Computed values

NaAu₂Si [No. 62], (101) facet; r2SCAN; surface energy: 0.5 J/m²
RuBe₂ [No. 194], (101̄0) facet; r2SCAN; surface energy: 2.7 J/m²